Relaxed structures from a DFT study of Hacac adsorbed on Ni/Si-terminated NiSi(010) (axes b < a < c)

They can include metastable forms and reference structures, such as a clean host or a free molecule. Learned potentials proposed many of the starting structures, and made any amorphous part.

A slab (C5H8Ni40O2Si40), relaxed in rev-vdW-DF2 with the first 32 atoms held:
95
Lattice="11.2008 0 0 -5.6004 10.3126 0 0 0 25" pbc="T T F"
Ni 1.742 0.04 6
Ni 7.342 0.04 6
Si -0.473 0.931 6
Si 5.128 0.931 6
Ni 1.058 2.618 6
Ni 6.659 2.618 6
Si 3.273 3.509 6
Si 8.873 3.509 6
Ni 1.742 5.196 6
Ni 7.343 5.196 6
Si -0.473 6.087 6
Si 5.128 6.087 6
Ni 1.058 7.774 6
Ni 6.659 7.774 6
Si -2.328 8.666 6
Si 3.273 8.666 6
Si 2.328 1.647 7.682
Si 7.928 1.647 7.682
Ni -1.058 2.538 7.682
Ni 4.542 2.538 7.682
Si 0.473 4.225 7.682
Si 6.073 4.225 7.682
Ni -1.742 5.117 7.682
Ni 3.858 5.117 7.682
Si -3.273 6.803 7.682
Si 2.328 6.803 7.682
Ni -1.058 7.695 7.682
Ni 4.542 7.695 7.682
Si 0.473 9.382 7.682
Si 6.073 9.382 7.682
Ni -1.742 10.273 7.682
Ni 3.858 10.273 7.682
Ni 1.757 0.047 9.335
Si -0.437 0.932 9.319
Ni 1.069 2.629 9.346
Si 8.855 3.538 9.33
Si -0.462 6.074 9.345
Si 5.146 6.098 9.346
Ni 1.043 7.787 9.343
Si -2.345 8.663 9.325
Si 3.247 8.674 9.325
Ni 7.33 0.054 9.375
Si 5.124 0.937 9.352
Ni 6.635 2.628 9.36
Si 3.282 3.491 9.381
Ni 1.747 5.207 9.39
Ni 7.34 5.209 9.365
Ni 6.679 7.795 9.408
Ni -1.071 2.546 10.948
Si 7.965 1.669 10.996
Si 0.441 4.214 11.011
Si 6.016 4.185 11.029
Ni 3.859 5.133 11.002
Si 2.348 6.872 11.04
Ni -1.073 7.674 10.971
Ni 4.542 7.727 10.974
Ni -1.737 10.234 11.001
Ni 3.89 10.292 10.97
Si 2.309 1.593 11.054
Ni 4.491 2.479 11.13
Ni -1.704 5.116 11.073
Si -3.231 6.774 11.076
Si 0.446 9.354 11.051
Si -5.127 9.457 11.06
Ni 7.396 0.092 12.49
Ni 6.665 2.607 12.545
Ni 1.014 2.674 12.545
Ni 7.312 5.17 12.536
Ni 1.733 5.254 12.476
Ni 6.62 7.816 12.488
Si 3.15 3.53 12.645
Si 5.207 6.072 12.609
Si -2.462 8.655 12.626
Si 3.217 8.664 12.62
Ni 1.68 0.123 12.697
Si 5.228 0.814 12.712
Si -0.491 0.969 12.673
Si 8.798 3.445 12.657
Si -0.379 6.124 12.705
Ni 1.052 7.867 12.678
O -1.013 6.527 14.199
C -1.42 8.858 14.242
C 4.375 0.074 14.327
O 2.989 0.64 14.312
C -0.284 7.834 14.256
H -2.082 8.577 15.097
H 2.561 0.404 15.162
H 1.245 6.916 15.473
C 0.576 7.787 15.505
H 6.111 0.348 15.599
C 5.043 0.601 15.588
H 4.956 1.697 15.632
H 1.198 8.685 15.616
H -0.073 7.685 16.397
H 4.58 0.168 16.494

A slab (C5H8Ni40O2Si40), relaxed in rev-vdW-DF2 with the first 32 atoms held:
95
Lattice="11.2008 0 0 -5.6004 10.3126 0 0 0 25" pbc="T T F"
Ni 1.742 0.04 6
Ni 7.342 0.04 6
Si -0.473 0.931 6
Si 5.128 0.931 6
Ni 1.058 2.618 6
Ni 6.659 2.618 6
Si 3.273 3.509 6
Si 8.873 3.509 6
Ni 1.742 5.196 6
Ni 7.343 5.196 6
Si -0.473 6.087 6
Si 5.128 6.087 6
Ni 1.058 7.774 6
Ni 6.659 7.774 6
Si -2.328 8.666 6
Si 3.273 8.666 6
Si 2.328 1.647 7.682
Si 7.928 1.647 7.682
Ni -1.058 2.538 7.682
Ni 4.542 2.538 7.682
Si 0.473 4.225 7.682
Si 6.073 4.225 7.682
Ni -1.742 5.117 7.682
Ni 3.858 5.117 7.682
Si -3.273 6.803 7.682
Si 2.328 6.803 7.682
Ni -1.058 7.695 7.682
Ni 4.542 7.695 7.682
Si 0.473 9.382 7.682
Si 6.073 9.382 7.682
Ni -1.742 10.273 7.682
Ni 3.858 10.273 7.682
Si -0.398 0.916 9.281
Si 5.131 0.928 9.348
Ni 6.614 2.632 9.347
Si 8.794 3.524 9.269
Si -0.438 6.14 9.316
Ni 1.776 0.044 9.351
Ni 7.331 0.034 9.378
Ni 1.09 2.639 9.35
Si 3.308 3.522 9.389
Ni 1.781 5.214 9.387
Ni 7.298 5.221 9.37
Si 5.095 6.078 9.402
Ni 1.074 7.796 9.363
Ni 6.655 7.789 9.393
Si 3.262 8.632 9.353
Si -2.326 8.662 9.353
Ni -1.093 2.531 10.826
Si 7.988 1.684 10.949
Si 0.392 4.247 10.932
Ni -1.758 5.132 10.863
Ni 3.887 10.272 10.881
Si -3.24 6.834 11.045
Ni -1.705 10.264 11.024
Si 2.308 1.598 11.051
Ni 4.506 2.492 11.099
Si 6.061 4.166 11.082
Si 2.343 6.808 11.109
Ni -1.083 7.71 11.052
Ni 4.555 7.699 11.058
Si -5.11 9.441 11.069
Si 0.467 9.365 11.083
Ni 3.889 5.077 11.204
Ni 0.83 2.664 12.435
Ni 7.464 0.127 12.467
Ni 1.659 5.161 12.521
Ni 7.45 5.195 12.527
Si 10.681 0.879 12.615
Ni 6.815 2.64 12.572
Si 8.99 3.481 12.633
Si -0.452 5.996 12.585
Ni 6.705 7.867 12.557
Si 3.239 8.685 12.65
Si 5.304 0.915 12.724
Si 3.017 3.349 12.721
Si 5.337 6.096 12.657
Ni 1.06 7.806 12.662
Si -2.388 8.743 12.745
Ni 1.746 0.221 12.763
O 3.401 2.483 14.103
C 2.981 1.08 14.238
C 4.322 0.331 14.32
O 0.007 8.555 14.365
C -1.363 9.108 14.378
H 0.604 9.21 14.78
H 4.874 0.706 15.216
H 1.34 1.85 15.396
C 2.096 1.058 15.479
H 1.568 0.106 15.616
H -1.841 7.418 15.619
C -2.025 8.503 15.613
H -3.111 8.654 15.616
H 2.705 1.259 16.383
H -1.606 8.932 16.539

A slab (C5H8Ni40O2Si40), relaxed in rev-vdW-DF2 with the first 32 atoms held:
95
Lattice="11.2008 0 0 -5.6004 10.3126 0 0 0 25" pbc="T T F"
Ni 1.742 0.04 6
Ni 7.342 0.04 6
Si -0.473 0.931 6
Si 5.128 0.931 6
Ni 1.058 2.618 6
Ni 6.659 2.618 6
Si 3.273 3.509 6
Si 8.873 3.509 6
Ni 1.742 5.196 6
Ni 7.343 5.196 6
Si -0.473 6.087 6
Si 5.128 6.087 6
Ni 1.058 7.774 6
Ni 6.659 7.774 6
Si -2.328 8.666 6
Si 3.273 8.666 6
Si 2.328 1.647 7.682
Si 7.928 1.647 7.682
Ni -1.058 2.538 7.682
Ni 4.542 2.538 7.682
Si 0.473 4.225 7.682
Si 6.073 4.225 7.682
Ni -1.742 5.117 7.682
Ni 3.858 5.117 7.682
Si -3.273 6.803 7.682
Si 2.328 6.803 7.682
Ni -1.058 7.695 7.682
Ni 4.542 7.695 7.682
Si 0.473 9.382 7.682
Si 6.073 9.382 7.682
Ni -1.742 10.273 7.682
Ni 3.858 10.273 7.682
Ni 1.762 0.047 9.35
Si -0.417 0.923 9.312
Si 8.812 3.525 9.283
Ni 7.319 5.214 9.342
Si -0.459 6.12 9.325
Si -2.342 8.667 9.336
Ni 7.334 0.038 9.382
Si 5.125 0.941 9.352
Ni 1.09 2.635 9.376
Ni 6.623 2.632 9.357
Si 3.312 3.507 9.389
Ni 1.779 5.201 9.359
Si 5.117 6.081 9.385
Ni 1.068 7.791 9.368
Ni 6.658 7.797 9.402
Si 3.273 8.655 9.354
Ni -1.095 2.551 10.867
Si 0.385 4.282 10.936
Ni -1.76 5.117 10.938
Ni 3.886 10.279 10.944
Si 7.974 1.675 10.976
Si -3.281 6.768 11.044
Si 2.405 6.788 11.02
Ni -1.105 7.701 11.019
Ni 4.573 7.705 11.049
Ni -1.724 10.276 11.025
Si 2.321 1.592 11.065
Ni 4.504 2.508 11.136
Si 6.085 4.184 11.074
Si 0.434 9.379 11.06
Si -5.117 9.462 11.108
Ni 3.916 5.084 11.155
Ni 0.915 2.695 12.386
Ni 7.41 0.087 12.479
Ni 1.667 5.228 12.49
Ni 1.073 7.761 12.502
Si 10.651 0.988 12.649
Ni 6.75 2.616 12.567
Ni 7.406 5.185 12.593
Si -0.455 6.05 12.633
Ni 6.679 7.833 12.569
Si 3.194 8.642 12.638
Si -2.474 8.742 12.566
Si 5.249 0.894 12.717
Si 8.899 3.441 12.668
Si 3.069 3.479 12.678
Si 5.288 6.077 12.701
Ni 1.675 0.203 12.802
O -1.299 9.004 14.097
O 3.467 2.878 14.261
C 4.375 0.179 14.371
C 2.953 0.603 14.648
C 2.617 1.939 14.751
H -1.594 8.52 14.901
H 0.911 3.227 14.98
H -3.221 10.238 15.298
H 0.678 10.238 15.384
C 1.461 2.454 15.543
C 5.281 0.343 15.583
H 5.39 1.416 15.799
H 0.768 1.651 15.825
H 1.856 2.938 16.453
H -0.751 10.169 16.477

A slab (C5H8Ni40O2Si40), relaxed in rev-vdW-DF2 with the first 32 atoms held:
95
Lattice="11.2008 0 0 -5.6004 10.3126 0 0 0 25" pbc="T T F"
Ni 1.742 0.04 6
Ni 7.342 0.04 6
Si -0.473 0.931 6
Si 5.128 0.931 6
Ni 1.058 2.618 6
Ni 6.659 2.618 6
Si 3.273 3.509 6
Si 8.873 3.509 6
Ni 1.742 5.196 6
Ni 7.343 5.196 6
Si -0.473 6.087 6
Si 5.128 6.087 6
Ni 1.058 7.774 6
Ni 6.659 7.774 6
Si -2.328 8.666 6
Si 3.273 8.666 6
Si 2.328 1.647 7.682
Si 7.928 1.647 7.682
Ni -1.058 2.538 7.682
Ni 4.542 2.538 7.682
Si 0.473 4.225 7.682
Si 6.073 4.225 7.682
Ni -1.742 5.117 7.682
Ni 3.858 5.117 7.682
Si -3.273 6.803 7.682
Si 2.328 6.803 7.682
Ni -1.058 7.695 7.682
Ni 4.542 7.695 7.682
Si 0.473 9.382 7.682
Si 6.073 9.382 7.682
Ni -1.742 10.273 7.682
Ni 3.858 10.273 7.682
Si -0.446 0.942 9.334
Si 5.147 0.936 9.331
Ni 6.648 2.639 9.343
Si 3.285 3.543 9.349
Si 8.835 3.523 9.313
Ni 7.335 5.211 9.344
Si -0.473 6.123 9.341
Ni 1.751 0.037 9.366
Ni 7.326 0.046 9.412
Ni 1.075 2.646 9.371
Ni 1.76 5.214 9.352
Si 5.118 6.063 9.377
Ni 1.061 7.78 9.36
Ni 6.649 7.77 9.373
Si -2.331 8.634 9.361
Si 3.262 8.66 9.357
Ni -1.078 2.58 10.941
Si 2.403 1.675 11.005
Ni 4.551 2.567 11
Si 0.442 4.274 10.995
Ni -1.733 5.13 10.972
Si -3.279 6.781 11.042
Si 2.364 6.752 11.043
Ni 4.532 7.651 11.043
Si 5.977 9.367 10.984
Ni -1.732 10.243 10.979
Ni 3.842 10.293 10.978
Si 7.946 1.73 11.053
Si 6.128 4.208 11.081
Ni 3.934 5.09 11.149
Ni -1.122 7.669 11.129
Si 0.43 9.306 11.057
Ni 1.633 0.108 12.438
Ni 7.374 0.064 12.464
Si 5.293 0.975 12.466
Ni 1.041 2.665 12.453
Si -0.476 0.984 12.621
Ni 1.727 5.186 12.578
Ni 7.397 5.243 12.621
Ni 1.074 7.736 12.557
Ni 6.693 7.862 12.555
Si 3.181 8.624 12.648
Ni 6.76 2.698 12.718
Si 8.926 3.53 12.699
Si -0.415 6.002 12.704
Si 5.26 6.111 12.745
Si -2.408 8.788 12.737
Si 3.222 3.458 12.76
H 3.049 0.984 13.637
C 4.043 1.171 14.096
O -1.564 9.133 14.312
C 4.123 2.658 14.405
O 5.537 3.049 14.482
H 5.578 4.034 14.511
C -1.119 10.295 14.746
H 0.665 9.487 15.588
H 2.363 2.742 15.655
C 3.413 3.068 15.688
H 3.419 4.164 15.8
C -0.102 10.238 15.83
H 5.963 0.907 15.987
H 3.9 2.619 16.569
H -0.599 9.917 16.762

A slab (C5H8Ni40O2Si40), relaxed in rev-vdW-DF2 with the first 32 atoms held:
95
Lattice="11.2008 0 0 -5.6004 10.3126 0 0 0 25" pbc="T T F"
Ni 1.742 0.04 6
Ni 7.342 0.04 6
Si -0.473 0.931 6
Si 5.128 0.931 6
Ni 1.058 2.618 6
Ni 6.659 2.618 6
Si 3.273 3.509 6
Si 8.873 3.509 6
Ni 1.742 5.196 6
Ni 7.343 5.196 6
Si -0.473 6.087 6
Si 5.128 6.087 6
Ni 1.058 7.774 6
Ni 6.659 7.774 6
Si -2.328 8.666 6
Si 3.273 8.666 6
Si 2.328 1.647 7.682
Si 7.928 1.647 7.682
Ni -1.058 2.538 7.682
Ni 4.542 2.538 7.682
Si 0.473 4.225 7.682
Si 6.073 4.225 7.682
Ni -1.742 5.117 7.682
Ni 3.858 5.117 7.682
Si -3.273 6.803 7.682
Si 2.328 6.803 7.682
Ni -1.058 7.695 7.682
Ni 4.542 7.695 7.682
Si 0.473 9.382 7.682
Si 6.073 9.382 7.682
Ni -1.742 10.273 7.682
Ni 3.858 10.273 7.682
Si -0.438 0.942 9.309
Ni 1.074 2.636 9.341
Si 8.849 3.543 9.328
Si 5.141 6.081 9.347
Ni 1.039 7.788 9.35
Si -2.329 8.671 9.346
Si 3.232 8.662 9.314
Ni 1.761 0.046 9.356
Ni 7.32 0.049 9.364
Si 5.113 0.933 9.371
Ni 6.632 2.628 9.355
Si 3.292 3.506 9.384
Ni 1.744 5.208 9.392
Ni 7.34 5.216 9.372
Si -0.466 6.085 9.352
Ni 6.679 7.776 9.388
Ni -1.072 2.549 10.934
Ni 3.863 10.275 10.925
Si 2.343 1.63 11.034
Si 7.963 1.667 10.981
Si 0.441 4.214 11.02
Si 6.031 4.195 11.033
Ni 3.864 5.127 11.034
Ni -1.067 7.695 11.007
Ni 4.525 7.687 10.962
Si 5.998 9.396 10.97
Ni 4.511 2.5 11.137
Ni -1.707 5.129 11.066
Si -3.212 6.818 11.093
Si 2.331 6.852 11.052
Si 0.463 9.361 11.073
Ni -1.725 10.253 11.059
Ni 1.624 0.084 12.494
Ni 7.44 0.097 12.489
Ni 1.009 2.631 12.535
Ni 6.687 2.616 12.538
Ni 1.722 5.235 12.497
Ni 7.332 5.19 12.529
Ni 6.636 7.859 12.502
Si 10.691 0.926 12.641
Si 8.809 3.453 12.638
Si 5.239 6.095 12.607
Si 3.23 8.65 12.623
Si 5.259 0.82 12.748
Si 3.134 3.501 12.664
Si -0.39 6.132 12.702
Ni 1.066 7.854 12.7
Si -2.421 8.736 12.732
O -1.063 6.515 14.18
H 2.739 0.667 14.297
C -0.262 7.771 14.302
C -1.32 8.879 14.333
C 4.644 0.077 14.475
O 3.489 0.798 14.929
H 6.7 0.046 15.222
H -1.98 8.651 15.199
H 1.165 6.636 15.448
C 5.708 0.409 15.521
C 0.604 7.578 15.536
H 5.766 1.502 15.634
H 1.321 8.389 15.693
H -0.049 7.5 16.427
H -0.166 10.286 16.495

A slab (C5H8Ni40O2Si40), relaxed in rev-vdW-DF2 with the first 32 atoms held:
95
Lattice="11.2008 0 0 -5.6004 10.3126 0 0 0 25" pbc="T T F"
Ni 1.742 0.04 6
Ni 7.342 0.04 6
Si -0.473 0.931 6
Si 5.128 0.931 6
Ni 1.058 2.618 6
Ni 6.659 2.618 6
Si 3.273 3.509 6
Si 8.873 3.509 6
Ni 1.742 5.196 6
Ni 7.343 5.196 6
Si -0.473 6.087 6
Si 5.128 6.087 6
Ni 1.058 7.774 6
Ni 6.659 7.774 6
Si -2.328 8.666 6
Si 3.273 8.666 6
Si 2.328 1.647 7.682
Si 7.928 1.647 7.682
Ni -1.058 2.538 7.682
Ni 4.542 2.538 7.682
Si 0.473 4.225 7.682
Si 6.073 4.225 7.682
Ni -1.742 5.117 7.682
Ni 3.858 5.117 7.682
Si -3.273 6.803 7.682
Si 2.328 6.803 7.682
Ni -1.058 7.695 7.682
Ni 4.542 7.695 7.682
Si 0.473 9.382 7.682
Si 6.073 9.382 7.682
Ni -1.742 10.273 7.682
Ni 3.858 10.273 7.682
Ni 7.324 0.06 9.349
Si -0.467 0.965 9.333
Si 3.271 3.501 9.349
Si 8.859 3.508 9.338
Ni 7.36 5.202 9.347
Si -0.472 6.098 9.347
Si 5.178 6.079 9.314
Si 3.215 8.686 9.288
Ni 1.777 0.042 9.354
Si 5.122 0.924 9.382
Ni 1.064 2.635 9.373
Ni 6.664 2.641 9.409
Ni 1.732 5.195 9.381
Ni 1.025 7.787 9.357
Ni 6.687 7.788 9.371
Si -2.293 8.661 9.383
Ni 3.879 5.122 10.948
Ni 4.503 7.708 10.868
Si 5.99 9.432 10.932
Si 2.42 1.626 11
Ni 4.575 2.549 11.034
Ni -1.111 2.551 11.036
Ni -1.729 5.119 11.011
Si 2.368 6.825 10.985
Ni 3.846 10.28 10.967
Si 7.922 1.616 11.063
Si 0.429 4.226 11.063
Si 6.079 4.319 11.107
Si -3.287 6.743 11.062
Ni -1.097 7.66 11.123
Si 0.485 9.333 11.072
Ni -1.68 10.231 11.142
Ni 6.514 7.852 12.39
Ni 1.69 0.067 12.475
Ni 1.082 2.598 12.49
Ni 1.803 5.228 12.493
Ni 7.396 0.021 12.591
Si -0.415 0.896 12.631
Ni 6.654 2.683 12.556
Si 3.196 3.472 12.629
Si 8.694 3.607 12.585
Ni 1.145 7.768 12.571
Si 5.281 0.917 12.692
Si -0.359 6.053 12.715
Si 5.037 6.155 12.654
Si -2.528 8.621 12.671
Si 3.296 8.591 12.673
Ni 7.264 5.374 12.819
H -0.488 3.402 13.848
O -1.382 3.807 14.103
O -2.131 7.983 14.236
C -1.227 5.295 14.347
C -2.653 5.705 14.619
C -2.995 7.044 14.711
H 6.522 8.358 14.988
H 7.996 5.028 15.285
H 0.662 5.031 15.393
C 7.064 7.561 15.523
C -0.343 5.442 15.578
H -0.232 6.513 15.803
H 6.362 6.763 15.794
H -0.792 4.936 16.448
H -3.722 8.015 16.441
